First-principles data

cubic Pd$_2$ZnAl (#225)
functional: r2SCAN
RMS Fermi velocity v$_F$,rms: 10.43 10⁵ m/s

Sr2Pd3P3 (Immm)
functional: r2SCAN
RMS Fermi velocity v$_F$,rms: 5.24 10⁵ m/s

BaTh2Pd3P3 (P-6m2)
functional: r2SCAN
RMS Fermi velocity v$_F$,rms: 2.12 10⁵ m/s

Y5Pt4 (P41212)
functional: r2SCAN
RMS Fermi velocity v$_F$,rms: 1.76 10⁵ m/s

trigonal LaW$_3$O$_9$ (#164)
functional: r2SCAN
RMS Fermi velocity v$_F$,rms: 6.91 10⁵ m/s

cubic KAg$_6$BiO$_8$ (#200)
functional: r2SCAN
RMS Fermi velocity v$_F$,rms: 3.20 10⁵ m/s

orthorhombic CaRh$_2$B$_2$ (#70)
functional: r2SCAN
RMS Fermi velocity v$_F$,rms: 4.42 10⁵ m/s

YRuSi (Pnma)
functional: r2SCAN
RMS Fermi velocity v$_F$,rms: 2.74 10⁵ m/s

hexagonal Fe$_2$N (#194)
functional: r2SCAN
RMS Fermi velocity v$_F$,rms: 2.63 10⁵ m/s
ω_p²(majority spin) − ω_p²(minority spin): 0.0 eV²

monoclinic Ti$_3$Ni$_{16}$Ru$_4$P$_6$ (#5)
functional: r2SCAN
RMS Fermi velocity v$_F$,rms: 0.96 10⁵ m/s

hexagonal LuNi$_2$B (#180)
functional: r2SCAN
RMS Fermi velocity v$_F$,rms: 2.58 10⁵ m/s

monoclinic Pt$_5$P$_2$ (#15)
functional: r2SCAN
RMS Fermi velocity v$_F$,rms: 4.24 10⁵ m/s
ω$_p$,mid/ω$_p$,min: 1.2